Relaxed structures from a DFT study of interstitial Mo at the Frank partial of vacancy type in Si (Fd-3m)

They can include metastable forms and reference structures, such as a clean host or a free molecule. Learned potentials proposed many of the starting structures, and made any amorphous part.

The defect in the dipole's cell (MoSi616, charge +1, net moment 1 μB), relaxed in r2SCAN:
617
Lattice="21.269 -20.057 -2.2998 19.0102 20.057 1.6686 0 0 15.3992" pbc="T T T"
Si 31.862 -7.072 -0.555
Si 34.026 -6.04 -0.574
Si 34.023 -3.635 -0.587
Si 29.569 -3.213 -0.622
Si 36.262 -2.787 -0.606
Si 22.995 -13.387 -0.358
Si 23.024 -11.036 -0.365
Si 29.715 -10.606 -0.449
Si 25.253 -10.17 -0.396
Si 25.283 -7.813 -0.401
Si 20.742 -7.292 -0.36
Si 27.472 -6.823 -0.442
Si 20.736 -4.984 -0.358
Si 27.493 -4.454 -0.436
Si 22.94 -4.208 -0.37
Si 18.609 -1.134 -0.377
Si 18.437 -17.279 -0.326
Si 20.71 -16.524 -0.339
Si 20.738 -14.174 -0.335
Si 16.193 -13.303 -0.291
Si 16.202 -10.943 -0.287
Si 18.486 -10.333 -0.326
Si 18.501 -8.015 -0.337
Si 14.021 -6.874 -0.291
Si 14.04 -4.54 -0.331
Si 16.347 -4.166 -0.347
Si 22.775 -1.925 -0.304
Si 24.884 -1.084 -0.266
Si 11.761 -9.703 -0.186
Si 11.731 -7.316 -0.159
Si 24.81 1.19 -0.189
Si 27.074 1.422 -0.185
Si 7.357 -6.045 -0.079
Si 7.391 -3.629 -0.039
Si 9.662 -2.882 -0.045
Si 2.813 -0.381 0.049
Si 0.563 0.392 0.029
Si 7.312 0.439 0.133
Si 9.549 -0.348 0.243
Si 30.361 0.309 1.139
Si 32.765 -0.356 1.227
Si 30.717 -3.929 1.325
Si 32.853 -2.83 1.324
Si 13.188 -1.364 1.27
Si 39.69 -0.38 1.313
Si 37.439 0.394 1.294
Si 30.717 -6.351 1.369
Si 15.467 -1.137 1.425
Si 32.998 3.7 1.39
Si 32.921 6.117 1.426
Si 26.369 -13.263 1.538
Si 26.395 -10.888 1.524
Si 28.576 -9.894 1.483
Si 28.608 -7.508 1.475
Si 24.132 -7.135 1.533
Si 24.138 -4.802 1.544
Si 26.335 -3.856 1.52
Si 15.442 1.127 1.523
Si 30.723 3.182 1.474
Si 28.551 7.395 1.51
Si 28.519 9.774 1.531
Si 21.86 -17.288 1.583
Si 24.119 -16.491 1.573
Si 17.318 -14.118 1.626
Si 24.139 -14.129 1.564
Si 19.597 -13.419 1.595
Si 19.625 -11.079 1.594
Si 21.88 -10.312 1.565
Si 15.115 -10.081 1.647
Si 21.903 -7.977 1.56
Si 15.112 -7.738 1.629
Si 17.403 -7.235 1.592
Si 17.425 -4.938 1.578
Si 19.645 -4.221 1.57
Si 12.969 -3.65 1.593
Si 19.625 -1.916 1.557
Si 26.15 -1.543 1.625
Si 21.77 -1.147 1.617
Si 17.55 1.95 1.595
Mo 28.472 2.399 1.584
Si 26.245 4.58 1.616
Si 26.277 6.92 1.617
Si 24.079 10.988 1.617
Si 24.093 13.349 1.628
Si 12.84 -10.623 1.725
Si 21.731 1.152 1.669
Si 17.362 4.228 1.673
Si 23.945 4.189 1.651
Si 12.778 4.416 1.736
Si 19.561 5.008 1.661
Si 19.548 7.315 1.672
Si 14.992 7.805 1.712
Si 21.785 8.046 1.652
Si 15.022 10.166 1.717
Si 21.799 10.364 1.65
Si 17.249 11.043 1.687
Si 17.277 13.396 1.688
Si 19.532 14.188 1.666
Si 19.559 16.538 1.675
Si 21.832 17.293 1.666
Si 8.413 -6.982 1.832
Si 10.659 -6.36 1.792
Si 10.664 -3.943 1.838
Si 23.88 1.921 1.759
Si 12.804 6.793 1.752
Si 10.567 10.584 1.767
Si 3.974 -3.549 1.915
Si 6.245 -2.799 1.903
Si 3.994 2.8 1.948
Si 10.695 3.142 1.932
Si 6.23 3.657 1.937
Si 6.24 6.05 1.91
Si 8.419 7.048 1.876
Si 6.193 -0.387 2.033
Si 3.954 0.407 1.984
Si 27.878 0.026 2.099
Si 10.569 0.678 2.225
Si 29.744 -0.895 3.139
Si 12.613 -0.116 3.138
Si 34.022 0.405 3.146
Si 34.026 -3.64 3.234
Si 36.264 -2.788 3.232
Si 36.276 -0.394 3.19
Si 31.861 -7.069 3.297
Si 34.027 -6.043 3.261
Si 29.607 -3.289 3.297
Si 34.048 2.816 3.322
Si 36.313 3.573 3.28
Si 29.714 -10.606 3.403
Si 27.469 -6.827 3.414
Si 27.496 -4.461 3.437
Si 16.466 -1.897 3.37
Si 14.233 1.583 3.442
Si 29.666 4.119 3.448
Si 29.6 6.502 3.444
Si 31.867 7.047 3.377
Si 18.443 -17.279 3.528
Si 20.714 -16.525 3.512
Si 20.739 -14.175 3.515
Si 22.995 -13.388 3.492
Si 23.025 -11.037 3.485
Si 18.486 -10.333 3.524
Si 25.253 -10.172 3.455
Si 18.505 -8.013 3.513
Si 25.283 -7.816 3.453
Si 20.747 -7.287 3.489
Si 20.745 -4.978 3.49
Si 14.041 -4.539 3.52
Si 16.348 -4.165 3.502
Si 22.951 -4.202 3.478
Si 22.827 -1.915 3.525
Si 18.609 -1.134 3.47
Si 18.563 1.166 3.52
Si 25.174 7.783 3.544
Si 25.172 10.129 3.533
Si 27.442 10.691 3.476
Si 16.188 -13.313 3.559
Si 16.203 -10.95 3.563
Si 14.023 -6.871 3.56
Si 24.95 -1.077 3.571
Si 20.708 1.939 3.578
Si 27.347 3.728 3.588
Si 13.978 3.866 3.635
Si 20.657 4.244 3.579
Si 16.166 4.82 3.608
Si 22.873 4.97 3.576
Si 16.16 7.147 3.628
Si 22.888 7.268 3.572
Si 18.385 7.997 3.602
Si 18.402 10.33 3.606
Si 13.879 10.885 3.647
Si 20.654 11.102 3.581
Si 13.903 13.263 3.639
Si 20.68 13.441 3.586
Si 16.13 14.137 3.615
Si 22.956 14.145 3.561
Si 16.147 16.501 3.611
Si 18.406 17.3 3.602
Si 11.762 -9.697 3.668
Si 11.733 -7.312 3.693
Si 24.978 1.192 3.665
Si 11.668 7.485 3.69
Si 11.704 9.873 3.687
Si 7.356 -6.044 3.774
Si 7.391 -3.628 3.812
Si 9.662 -2.881 3.805
Si 9.561 6.317 3.801
Si 2.813 -0.38 3.897
Si 0.564 0.392 3.875
Si 27.287 1.416 3.898
Si 7.366 2.874 3.865
Si 9.549 3.888 3.85
Si 7.311 0.439 3.983
Si 9.548 -0.347 4.093
Si 30.765 0.322 4.986
Si 13.187 -1.364 5.119
Si 32.989 -0.438 5.087
Si 37.431 0.393 5.132
Si 30.735 -6.369 5.244
Si 30.765 -3.959 5.216
Si 32.918 -2.881 5.179
Si 39.685 -0.379 5.155
Si 32.896 3.664 5.248
Si 28.578 -9.893 5.336
Si 28.613 -7.507 5.33
Si 15.465 -1.137 5.272
Si 30.636 2.9 5.257
Si 32.923 6.086 5.278
Si 21.861 -17.288 5.435
Si 24.119 -16.491 5.424
Si 24.139 -14.128 5.414
Si 19.597 -13.42 5.445
Si 26.369 -13.262 5.388
Si 19.625 -11.081 5.444
Si 26.396 -10.887 5.375
Si 21.879 -10.314 5.415
Si 21.9 -7.981 5.411
Si 17.402 -7.236 5.44
Si 24.127 -7.139 5.385
Si 17.427 -4.938 5.426
Si 24.129 -4.81 5.398
Si 19.647 -4.221 5.416
Si 26.318 -3.863 5.378
Si 12.969 -3.649 5.443
Si 19.642 -1.916 5.393
Si 21.792 -1.146 5.444
Si 15.444 1.128 5.37
Si 17.553 1.95 5.439
Si 28.541 7.409 5.387
Si 28.517 9.783 5.395
Si 17.32 -14.121 5.475
Si 15.112 -10.087 5.495
Si 15.112 -7.742 5.478
Si 26.112 -1.564 5.522
Si 21.758 1.154 5.491
Si 17.364 4.228 5.521
Si 23.942 4.192 5.501
Si 26.235 4.599 5.501
Si 19.563 5.008 5.509
Si 26.261 6.932 5.469
Si 19.549 7.315 5.521
Si 21.786 8.045 5.501
Si 21.799 10.363 5.5
Si 17.248 11.044 5.536
Si 24.079 10.986 5.468
Si 24.093 13.348 5.478
Si 17.276 13.396 5.535
Si 19.531 14.189 5.515
Si 19.558 16.539 5.523
Si 21.832 17.294 5.514
Si 12.838 -10.634 5.572
Si 10.658 -6.359 5.643
Si 23.913 1.917 5.572
Si 12.777 4.417 5.585
Si 12.803 6.793 5.602
Si 14.991 7.806 5.561
Si 15.021 10.166 5.565
Si 10.567 10.585 5.619
Si 8.412 -6.979 5.686
Si 10.664 -3.942 5.688
Si 8.419 7.048 5.727
Si 3.973 -3.547 5.764
Si 6.244 -2.798 5.753
Si 3.953 0.407 5.835
Si 3.993 2.8 5.798
Si 10.695 3.142 5.782
Si 6.23 3.657 5.787
Si 6.24 6.05 5.761
Si 6.193 -0.386 5.883
Si 27.746 0.117 5.88
Si 10.568 0.678 6.075
Si 29.74 -0.705 6.85
Si 12.613 -0.117 6.987
Si 34.097 0.403 7.027
Si 34.04 -6.058 7.121
Si 34.053 -3.661 7.104
Si 29.6 -3.174 7.105
Si 36.283 -2.792 7.09
Si 36.325 -0.397 7.063
Si 34.041 2.818 7.148
Si 36.306 3.572 7.127
Si 31.873 -7.084 7.163
Si 16.47 -1.898 7.212
Si 29.631 3.979 7.211
Si 31.87 7.034 7.216
Si 22.996 -13.385 7.342
Si 23.027 -11.033 7.335
Si 29.716 -10.608 7.255
Si 25.256 -10.165 7.305
Si 25.289 -7.806 7.303
Si 20.738 -7.297 7.339
Si 27.479 -6.807 7.264
Si 20.732 -4.99 7.34
Si 27.512 -4.43 7.279
Si 16.347 -4.166 7.349
Si 22.933 -4.216 7.328
Si 18.616 -1.135 7.306
Si 14.232 1.583 7.287
Si 29.628 6.406 7.257
Si 27.44 10.695 7.333
Si 18.441 -17.277 7.376
Si 20.713 -16.523 7.363
Si 20.74 -14.173 7.366
Si 16.185 -13.319 7.407
Si 16.199 -10.956 7.412
Si 18.481 -10.339 7.373
Si 18.498 -8.02 7.362
Si 14.021 -6.875 7.408
Si 14.04 -4.541 7.368
Si 22.775 -1.934 7.382
Si 24.886 -1.111 7.437
Si 18.576 1.166 7.358
Si 20.724 1.937 7.408
Si 27.328 3.678 7.409
Si 20.655 4.242 7.429
Si 22.869 4.967 7.428
Si 22.887 7.266 7.423
Si 25.171 7.787 7.399
Si 25.17 10.131 7.387
Si 20.653 11.103 7.429
Si 20.679 13.442 7.435
Si 22.955 14.148 7.41
Si 18.405 17.3 7.449
Si 11.76 -9.706 7.514
Si 11.731 -7.318 7.541
Si 24.857 1.154 7.544
Si 13.979 3.866 7.484
Si 16.166 4.82 7.456
Si 16.16 7.147 7.476
Si 11.668 7.485 7.54
Si 18.384 7.998 7.45
Si 11.704 9.874 7.538
Si 18.401 10.33 7.455
Si 13.879 10.887 7.494
Si 13.903 13.266 7.484
Si 16.13 14.138 7.463
Si 16.146 16.502 7.457
Si 7.355 -6.041 7.624
Si 7.39 -3.626 7.663
Si 9.661 -2.88 7.655
Si 2.809 -0.38 7.746
Si 0.558 0.392 7.723
Si 27.132 1.388 7.72
Si 7.366 2.874 7.715
Si 9.55 3.887 7.701
Si 9.561 6.317 7.651
Si 7.31 0.439 7.834
Si 9.548 -0.347 7.944
Si 30.745 0.353 8.816
Si 32.974 -0.434 8.919
Si 30.74 -3.906 9.037
Si 32.914 -2.873 9.022
Si 13.194 -1.365 8.967
Si 39.7 -0.38 9.017
Si 37.455 0.395 9.001
Si 30.725 -6.338 9.078
Si 15.475 -1.137 9.119
Si 30.625 2.9 9.096
Si 32.89 3.656 9.083
Si 32.921 6.077 9.121
Si 26.369 -13.26 9.238
Si 26.397 -10.885 9.224
Si 28.578 -9.89 9.184
Si 28.616 -7.501 9.176
Si 24.122 -7.142 9.234
Si 24.121 -4.815 9.244
Si 26.311 -3.868 9.222
Si 19.612 -1.921 9.245
Si 15.447 1.127 9.212
Si 28.555 7.358 9.205
Si 28.523 9.749 9.23
Si 21.861 -17.288 9.284
Si 24.119 -16.49 9.274
Si 17.316 -14.124 9.324
Si 24.14 -14.128 9.264
Si 19.594 -13.423 9.295
Si 19.621 -11.084 9.293
Si 21.876 -10.317 9.264
Si 15.108 -10.092 9.344
Si 21.895 -7.985 9.26
Si 15.106 -7.747 9.327
Si 17.396 -7.241 9.289
Si 17.419 -4.943 9.275
Si 19.637 -4.227 9.266
Si 12.97 -3.65 9.292
Si 21.753 -1.149 9.297
Si 17.555 1.95 9.277
Si 23.95 4.188 9.347
Si 26.252 4.575 9.328
Si 26.267 6.911 9.31
Si 21.78 8.047 9.348
Si 21.796 10.365 9.349
Si 24.074 10.995 9.315
Si 24.09 13.354 9.327
Si 12.834 -10.641 9.419
Si 26.076 -1.578 9.373
Si 21.706 1.151 9.355
Si 23.846 1.917 9.444
Si 17.361 4.227 9.369
Si 12.779 4.415 9.435
Si 19.558 5.008 9.356
Si 19.545 7.315 9.369
Si 14.992 7.806 9.41
Si 15.022 10.167 9.414
Si 17.249 11.044 9.385
Si 17.277 13.396 9.385
Si 19.531 14.189 9.365
Si 19.557 16.539 9.373
Si 21.831 17.293 9.364
Si 8.414 -6.987 9.529
Si 10.659 -6.361 9.49
Si 10.664 -3.943 9.537
Si 12.805 6.792 9.451
Si 10.572 10.575 9.477
Si 3.971 -3.548 9.616
Si 6.243 -2.797 9.604
Si 3.993 2.8 9.648
Si 10.696 3.141 9.631
Si 6.23 3.657 9.637
Si 6.24 6.05 9.611
Si 8.42 7.046 9.578
Si 6.188 -0.386 9.733
Si 27.695 0.119 9.69
Si 3.947 0.407 9.685
Si 10.573 0.677 9.925
Si 29.711 -0.684 10.67
Si 12.621 -0.116 10.835
Si 34.047 -3.657 10.949
Si 29.588 -3.157 10.949
Si 36.278 -2.791 10.939
Si 36.308 -0.396 10.912
Si 34.072 0.4 10.872
Si 31.868 -7.073 10.995
Si 34.037 -6.054 10.968
Si 34.028 2.816 10.989
Si 36.298 3.569 10.975
Si 29.717 -10.607 11.101
Si 27.479 -6.806 11.111
Si 27.507 -4.429 11.122
Si 16.465 -1.9 11.069
Si 14.243 1.583 11.137
Si 29.627 3.97 11.065
Si 29.624 6.394 11.106
Si 31.865 7.026 11.059
Si 18.437 -17.279 11.221
Si 20.711 -16.525 11.211
Si 20.738 -14.174 11.215
Si 22.995 -13.386 11.192
Si 23.026 -11.034 11.184
Si 18.477 -10.343 11.223
Si 25.255 -10.165 11.154
Si 18.493 -8.024 11.212
Si 25.288 -7.806 11.15
Si 20.732 -7.302 11.188
Si 20.724 -4.996 11.188
Si 14.038 -4.543 11.219
Si 16.344 -4.169 11.2
Si 22.923 -4.222 11.175
Si 22.739 -1.943 11.23
Si 18.609 -1.136 11.168
Si 18.541 1.164 11.213
Si 27.325 3.661 11.246
Si 25.167 7.795 11.225
Si 25.169 10.136 11.228
Si 27.444 10.681 11.168
Si 16.179 -13.322 11.256
Si 16.194 -10.96 11.261
Si 14.019 -6.877 11.257
Si 24.842 -1.12 11.275
Si 20.679 1.939 11.264
Si 13.98 3.865 11.334
Si 20.65 4.245 11.277
Si 16.167 4.82 11.307
Si 22.865 4.972 11.264
Si 16.16 7.148 11.328
Si 22.884 7.27 11.268
Si 18.385 7.997 11.302
Si 18.401 10.33 11.306
Si 13.884 10.88 11.348
Si 20.653 11.103 11.28
Si 13.912 13.257 11.342
Si 20.678 13.442 11.286
Si 16.135 14.135 11.317
Si 22.954 14.146 11.262
Si 16.156 16.498 11.314
Si 18.411 17.3 11.304
Si 11.758 -9.708 11.36
Si 11.729 -7.32 11.39
Si 24.83 1.146 11.391
Si 11.671 7.478 11.392
Si 11.711 9.864 11.391
Si 7.357 -6.045 11.469
Si 7.391 -3.629 11.51
Si 9.662 -2.882 11.504
Si 27.105 1.369 11.544
Si 9.562 6.315 11.501
Si 2.81 -0.38 11.603
Si 0.559 0.392 11.585
Si 7.367 2.873 11.565
Si 9.55 3.886 11.55
Si 7.311 0.439 11.682
Si 9.549 -0.348 11.791
Si 30.702 0.328 12.679
Si 13.191 -1.364 12.819
Si 32.945 -0.433 12.768
Si 30.726 -6.347 12.917
Si 30.739 -3.922 12.869
Si 32.905 -2.873 12.869
Si 39.68 -0.379 12.873
Si 37.423 0.394 12.86
Si 32.877 3.655 12.925
Si 28.578 -9.892 13.031
Si 28.615 -7.505 13.021
Si 15.47 -1.137 12.974
Si 30.615 2.878 12.953
Si 32.913 6.074 12.967
Si 28.547 7.367 13.046
Si 21.86 -17.288 13.133
Si 24.118 -16.49 13.123
Si 24.14 -14.128 13.113
Si 19.593 -13.422 13.145
Si 26.369 -13.261 13.087
Si 19.621 -11.084 13.142
Si 26.396 -10.886 13.073
Si 21.875 -10.319 13.114
Si 21.892 -7.987 13.108
Si 17.395 -7.243 13.14
Si 24.118 -7.148 13.081
Si 17.418 -4.944 13.127
Si 24.113 -4.822 13.09
Si 19.638 -4.227 13.118
Si 26.298 -3.884 13.064
Si 12.969 -3.65 13.142
Si 19.617 -1.921 13.106
Si 15.445 1.128 13.073
Si 17.554 1.95 13.145
Si 26.226 4.614 13.118
Si 26.255 6.942 13.143
Si 28.519 9.755 13.078
Si 17.314 -14.121 13.172
Si 15.104 -10.096 13.193
Si 15.103 -7.749 13.177
Si 26.033 -1.6 13.198
Si 21.76 -1.149 13.162
Si 21.675 1.151 13.199
Si 17.363 4.228 13.222
Si 23.931 4.196 13.192
Si 19.562 5.007 13.21
Si 19.549 7.314 13.222
Si 21.786 8.044 13.2
Si 21.798 10.363 13.199
Si 17.249 11.043 13.238
Si 24.079 10.984 13.167
Si 24.093 13.347 13.178
Si 17.277 13.396 13.24
Si 19.532 14.189 13.218
Si 19.558 16.539 13.228
Si 21.831 17.294 13.218
Si 12.825 -10.644 13.269
Si 10.659 -6.362 13.34
Si 23.806 1.926 13.272
Si 12.779 4.412 13.286
Si 12.806 6.788 13.303
Si 14.993 7.805 13.263
Si 15.023 10.166 13.269
Si 10.57 10.582 13.317
Si 8.413 -6.984 13.379
Si 10.664 -3.943 13.387
Si 8.42 7.047 13.426
Si 3.974 -3.549 13.465
Si 6.245 -2.799 13.453
Si 27.678 0.05 13.467
Si 3.955 0.407 13.536
Si 3.994 2.8 13.498
Si 10.696 3.14 13.481
Si 6.231 3.658 13.486
Si 6.24 6.051 13.46
Si 6.194 -0.387 13.583
Si 10.569 0.677 13.774
Si 29.635 -0.781 14.494
Si 12.614 -0.118 14.687
Si 34.006 0.405 14.745
Si 36.265 -0.393 14.779
Si 34.037 2.816 14.815
Si 36.305 3.571 14.821
Si 16.465 -1.898 14.921
Si 29.623 3.985 14.896
Si 31.851 7.017 14.905
Si 14.234 1.582 14.992
Si 27.274 3.751 15.044
Si 29.591 6.419 14.963
Si 27.443 10.687 15.017
Si 18.56 1.166 15.077
Si 20.704 1.938 15.136
Si 20.656 4.243 15.132
Si 22.871 4.97 15.124
Si 22.888 7.268 15.124
Si 25.176 7.776 15.091
Si 25.172 10.124 15.087
Si 20.654 11.102 15.13
Si 20.68 13.441 15.136
Si 22.957 14.146 15.111
Si 13.979 3.865 15.186
Si 16.167 4.819 15.158
Si 16.161 7.146 15.179
Si 11.669 7.483 15.239
Si 18.386 7.997 15.152
Si 11.706 9.872 15.237
Si 18.402 10.329 15.157
Si 13.879 10.888 15.2
Si 13.902 13.268 15.196
Si 16.13 14.138 15.168
Si 16.145 16.503 15.167
Si 18.404 17.301 15.156
Si 9.562 6.316 15.35
Si 7.367 2.873 15.414
Si 9.55 3.887 15.4
